Formula; Space group; System; Theory; Remark; Result
AlCl on Al/Cu-terminated η2-CuAl(001) (axis setting b < c < a); -; -; optB88-vdW//rev-vdW-DF2; the same calculation in rev-vdW-DF2 missed its lab check; "adsorption energy (negative if bound) -1.91 eV; formation energy (against Al(s), HCl(g) and H2(g)) -1.71 eV"
F-doped amorphous Ga-Zn-O (one F_O, Ga:Zn = 2:1); -; -; r2SCAN meta-GGA; "a learned potential made the glass; not checked against measurements"; standard deviation over sites of the Fermi level, counted upwards from the conduction band minimum, at which the ion takes two electrons and parts into a neutral O vacancy and a distant ion (charge +1) 0.19 eV
BiSbTe₃; P2/m, monoclinic; Cu in an interstitial position (Cuᵢ), ordered alloy, chemical potentials referenced to the elemental phases; HSE06 hybrid DFT; "an unsure finite-size correction; a lower state may be missing; not checked against measurements"; "formation energy with Fermi level in mid gap 0.26 eV; most stable charge with Fermi level in mid gap 1 e; formation energy with Fermi level at valence band top (charge +1) -0.06 eV"
zinc-blende GaAs; F-43m; Sn on Ga's site next to a vacancy of Ga, charge 0, spin 1, about Cs symmetry, nucleus: As with 4 Ga at 2.45 to 2.48 Å, 6.84 Å from the atom with the most spin, mean of 2 alike; HSE06 hybrid DFT; probably depends on the cell's size; "quadrupole coupling eQVzz/h of ⁷⁵As 15.2 MHz; field-gradient asymmetry η 0.57; net spin on the atom (in its Voronoi cell) 0.043 electrons; net s spin on the atom (in its PAW sphere) 0.001 electrons; net p spin on the atom (in its PAW sphere) 0.026 electrons"
diffusion of the Ti self-interstitial along the (011) twin boundary in C54 TiSi2; -; with a the shortest axis and c the longest; r2SCAN meta-GGA; "not checked against measurements; a path might leave an antisite behind"; migration barrier in the easiest direction minus the bulk's, plus the segregation energy -1.31 eV
clean (001) face of HfO₂ in the monoclinic phase; -; "Cl atom (bonded to Ti; one of 2 alike) of intact adsorbed TiCl4, coverage 0.95 × 10¹⁴ cm⁻²"; HSE06 ΔSCF on r2SCAN+rVV10 geometries; "not checked against measurements; the surface is metastable, as it has a lower form; at best metastable, as a reacted form is lower"; core-level Cl 2p3/2 binding-energy shift (relative to Cl bonded to Ti in gaseous TiCl4) -1.54 eV
elementary step HCHO* ⟶ HCO* + H* on a Ru(0001) surface precovered with trimethylenemethane, C(CH2)3, at 2.9 nm⁻²; -; 1.02 nm² cell, tmm: trimethylenemethane; r2SCAN+rVV10//rev-vdW-DF2; the same calculation in rev-vdW-DF2 missed its lab check on clean surfaces' barriers; "activation barrier from the adsorbed reactant 0.20 eV; energy of the transition state less that on the clean surface, both relative to the gas 0.36 eV"
monoclinic ZrO₂; -; Mn substituting for Zr (MnZr), charge -1, spin 2, about C1 symmetry, nucleus: O with 3 Zr at 2.09 to 2.19 Å and 1 Mn at 2.28 Å, 2.28 Å from the atom with the most spin; DD-PBE0 on HSE06 geometries; -; "isotropic ¹⁷O hyperfine coupling a -10.8 MHz; axial ¹⁷O hyperfine coupling b (A∥ = a + 2b) -1.81 MHz; quadrupole coupling eQVzz/h of ¹⁷O -0.94 MHz; net spin on the atom (in its Voronoi cell) 0.047 electrons"
β-Si₃N₄ (0001) surface without adsorbates; -; "Si atom (in C8H19N2Si; bonded to H and 2 N, and to N of the surface) of reacted SiH2(NHtBu)2 (split into C8H19N2Si (on N and Si), H (on Si) and 2 × H (on N)), coverage 0.67 × 10¹⁴ cm⁻²"; r2SCAN ΔSCF on r2SCAN+rVV10 geometries; "its lab check passed, but had no case like this; the surface is metastable, as it has a lower form; other products may be lower"; "core-level Si 2p3/2 binding energy (from the vacuum level of the adsorbate-free surface, calibrated to one measured line) 107.11 eV; core-level Si 2p3/2 binding-energy shift (relative to the substrate's own line) 0.30 eV; initial-state part of the Si 2p3/2 shift (relative to the substrate's own line) 0.31 eV; final-state (screening) part of the Si 2p3/2 shift (relative to the substrate's own line) -0.01 eV"
N on O's site near the interface of amorphous HfO2 on amorphous InGaZn4O7; -; 2.9 Å into the amorphous InGaZn4O7 from interface 2, at a site bonded to 1 Ga + 3 Zn; TASK; "one site in one model; shallow levels aren't counted; includes a wider rearrangement of the stack; a more oxidized form may be more stable; its depth differs with its charge"; "stable charge with the Fermi level at the VBM of amorphous InGaZn4O7 5 e; stable charge with the Fermi level at the CBM of amorphous InGaZn4O7 -1 e"
4H-SiC; -; complex of a Si monovacancy and N substituting for C (VSi–NC), hk configuration, C(h) and Si(k) sites, total magnetic moment 1 μ_B for q = -2 and 0 μ_B for q = -3; r2SCAN meta-GGA; -; "mass-weighted displacement ΔQ between the charge states (-2/-3) 0.69 amu^½ Å; largest displacement of an atom between the charge states (-2/-3) 0.06 Å"
bare Al(111); -; ordered monolayer of the phosphonic acid C12H11O3P (R-PO(OH)2 → RPO3H* + ½ H2, R = biphenyl-4-yl), 4.84 molecules per nm², 2 per cell; BEEF-vdW on rev-vdW-DF2 geometries; not checked against measurements; work function of the uncoated surface 4.29 eV
bare Mo(110); -; band of the rock of NH2 bonded to two Mo (one mode per cell) at the reacting site after the step NH3 → NH2* + H* (NH3 dissociates at a bond to H), 1.1 nm² cell; DFT (PBEsol); "not checked against measurements; the product may have lower forms"; infrared intensity (per cell, field normal to the surface) 0.0 km/mol
bare Cu(111); -; Ru atom (bonded to 8 C, and to Cu of the surface) of intact adsorbed RuCpEt(CO)2, coverage 1.14 per nm²; RPBE ΔSCF on r2SCAN+rVV10 geometries; "its lab check passed, but had no case like this; its calibration, in a metal, may not carry over; less sure for a transition metal in a compound"; core-level Ru 3d5/2 binding energy (from the Fermi level, calibrated to one measured line) 280.68 eV
H-terminated Si(110) (one H per surface Si) after addition of 1.6 HCl per nm²; -; recoil ejection of SiHCl2 from the surface, SiHCl₂ group with 1 Si–Si back-bond and its Si at 1.09 Å below the outermost atom, launched as a whole along the outward normal, 1.25 nm² surface cell, T = 0 K; RPBE on r2SCAN geometries; the same calculation in r2SCAN missed its lab check on differences between elements' cohesive energies; frozen-atom removal energy (to take neutral SiHCl2 far away with every atom frozen) 2.25 eV
an O vacancy with Mg in place of Hf beside it near the interface of amorphous HfO2 on amorphous In2O3; -; 0.6 Å into the amorphous In2O3 from interface 1; HISS; "one site in one model; one charge is only metastable; a nearby site is lower; a lower state of another sort isn't counted; the same calculation in HSE06 missed its lab check"; transition level above valence band of amorphous In2O3 (0/-1) 4.08 eV
rutile GeO₂; P4₂/mnm, tetragonal; Ni substituting for Ge (NiGe), net magnetization 0 μB (q = 0), 1 μB (q = -1); HISS; -; "mass-weighted displacement ΔQ between the charge states (0/-1) 1.28 amu^½ Å; largest displacement of an atom between the charge states (0/-1) 0.13 Å"
Si–O bond-breaking reaction in NH₃-assisted aqueous hydrolysis of a low-k organosilicate, modeled by the Si(CH₃)₂(OH)-OSi(OH)₃ cluster; -; 3 extra explicit H2O, [etchant] = 1 M, associative pathway; ωB97M-V/SMD//B3LYP-D4; this method missed its lab check; "electronic energy of the reactant complex relative to the separated reactants -68.0 kJ/mol; electronic energy of the first transition state relative to the separated reactants (Si-O forms and H transfer) -5.2 kJ/mol; electronic energy of the intermediate relative to the separated reactants (adduct) -14.2 kJ/mol; electronic energy of the second transition state relative to the separated reactants (Si-O breaks) -0.8 kJ/mol; electronic energy of the product complex relative to the separated reactants -48.8 kJ/mol"
SiH₄* → SiH₃* + H* on Co/Si-terminated CoSi(100) with 2.6 acac per nm²; -; 1.56 nm² cell, acac: acetylacetonate; harmonic transition-state theory on RPBE//rev-vdW-DF2; the barrier may be too high, as the path starts above the reactants' lowest state; "log10 of the forward rate constant in s⁻¹ (200 °C) 6.9; log10 of the forward rate constant in s⁻¹ (300 °C) 7.9; log10 of the forward rate constant in s⁻¹ (400 °C) 8.6; log10 of the backward rate constant in s⁻¹ (300 °C, per site at unit coverages) 13.1"
(011̄2) surface of α-AlF₃ at its hexacoordinate site; -; reaction Al* + 3 F* + DME(g) → Al vacancy + AlF3(DME)(g) (DME = 1,2-dimethoxyethane) at a top Al atom (originally bonded to 6 F), 1.92 nm^2 surface supercell; rev-vdW-DF2//r2SCAN+rVV10; not checked against measurements; overall reaction energy per atom removed 3.33 eV
bare AlN(10-10); -; F atom (bonded to Al of the surface) of reacted BF3 (split into BF2 (on Al and N) and F (on Al)), coverage 1.08 per nm²; HSE06 ΔSCF on r2SCAN+rVV10 geometries; "its lab check passed, but had no case like this; other products may be lower"; core-level F 1s binding energy (from the vacuum level of the adsorbate-free surface, calibrated to one measured line) 689.10 eV
gas-phase dissociative ionization e⁻ + YCl3(PMe3) → YCl2(PMe3) + Cl⁺ + 2 e⁻; -; -; B2GP-PLYP-D3(BJ)//ωB97X-D3(BJ); not checked against measurements; thermochemical threshold energy at 0 K 18.70 eV
clean Si₀.₅Ge₀.₅(100)-p(2×2) with buckled dimers; -; "C atom (bonded to 3 H and N; one of 4 alike) of intact adsorbed SiMe2(NMe2)2, coverage 0.82 × 10¹⁴ cm⁻²"; r2SCAN ΔSCF on r2SCAN+rVV10 geometries; "not checked against measurements; one random arrangement of the alloy; at best metastable, as a reacted form is lower"; "core-level C 1s binding-energy shift (relative to C bonded to 3 H and N in gaseous SiMe2(NMe2)2) 0.81 eV; initial-state part of the C 1s shift (relative to C bonded to 3 H and N in gaseous SiMe2(NMe2)2) 1.83 eV; final-state (screening) part of the C 1s shift (relative to C bonded to 3 H and N in gaseous SiMe2(NMe2)2) -1.02 eV"
orthorhombic antipolar ZrO₂ (space group No. 61, Pbca) containing gallium on 12.5% of its cation sites and charge-balancing oxygen vacancies on 3.12% of its O sites; -; film constrained in plane to the (001) net of the polar phase, biaxially strained by +2%, own lowest-energy orientation, alloy modeled by one Zr₂₈Ga₄O₆₂ SQS; r2SCAN+rVV10; not checked against measurements; "shortest edge of the pseudocubic cell 4.917 Å; middle edge of the pseudocubic cell 5.144 Å; longest edge of the pseudocubic cell 5.367 Å"